Calculated properties

fluorite-type PtSn2 [Fm-3m], +1.2% biaxial strain in the (110) plane by GGA-PBEsol (remark: without LO-TO splitting) → highest zone-center phonon frequency 144 cm⁻¹
monoclinic FeSi₂Y [#12] by PET-OMat-S (machine-learned potential) → volume 16.4 Å³ per atom